Calculated properties

* GaGeSr2 (Amm2): DFT-r2SCAN average atomic basin volume of strontium from Bader analysis 22.3 Å3, average atomic basin volume of gallium from Bader analysis 35.8 Å3, average atomic basin volume of germanium from Bader analysis 39.0 Å3
* δ-tantalum nitride: DFT-r2SCAN optical absorption per unit volume of a small spherical particle in water between 400 and 700 nm 6.1 μm²/μm³, optical absorption per unit volume of a small spherical particle in water between 700 and 1350 nm 0.42 μm²/μm³
* IrMg2P (Amm2): DFT-r2SCAN Ir 5d orbital occupancy per atom 8.4, band center ε_5d − EF of occupied Ir states -2.89 eV, P 3p orbital occupancy per atom 4.2, band center ε_3p − EF of occupied P states -4.31 eV
* Ni2Y3Zn9 (Immm): DFT-r2SCAN Y 4d projected DOS at the Fermi level (states/eV per Y atom) 1.26, Ni 3d projected DOS at the Fermi level (states/eV per Ni atom) 0.53, Zn 3d projected DOS at the Fermi level (states/eV per Zn atom) 0.013
* Ga5MgPt (P4/mmm): DFT-r2SCAN average Mg Bader charge 1.63 e, average Pt Bader charge -1.40 e, average Ga Bader charge -0.05 e
* UIrSn (P-62m): DFT-r2SCAN formation enthalpy -0.66 eV/atom
* FeInAlF6 (C2): r2SCAN+U width of the fully spin-polarized energy window below the VBM 0.73 eV, E_CBM(opposite spin) − E_CBM 0.16 eV
* BaMgO5Y2 (Immm): DFT-HSE06 theoretical min. direct gap 4.48 eV, theoretical band gap including spin-orbit coupling 4.48 eV
* skutterudite-type NiSb3: DFT-r2SCAN principal EFG component Vzz at the Ni site -1.55 ×10²¹ V/m², nickel electric field gradient (EFG) asymmetry parameter 0.00, abs(CQ) for Ni 6.07 MHz, highest pure quadrupole resonance frequency of nickel 3.03 MHz, principal EFG component Vzz at the Sb site -10.0 ×10²¹ V/m², antimony electric field gradient (EFG) asymmetry parameter 0.85
* AsBrCeO4 (C2/m): r2SCAN shifted to the HSE06 gap theoretical onset–gap separation (E_onset − E_gap) 0.14 eV, direct absorption onset at α = 10 μm⁻¹ 1.79 eV, coefficient of direct absorption for 589 nm light 15 per μm, η_max of an ideal 0.5 μm thick solar cell (direct transitions only) 28.9 %
* Au2Cu (I4/mmm): DFT-r2SCAN (remark: metallic, and in good metals electrons carry most of the heat) carrier thermal conductivity at room temperature according to the Wiedemann–Franz law 210 W/mK, Pugh's ratio B/G 5.66, longitudinal wave velocity 3.42 km s⁻¹, transverse elastic wave velocity vt 1.29 km s⁻¹, average speed of sound 1.47 km s⁻¹, ΘD 175 K, minimum lattice thermal conductivity 0.54 W/mK
* WFePd4 (P4/mmm): DFT-r2SCAN closest Fe–Pd contact distance 2.63 Å, closest W–Pd contact distance 2.74 Å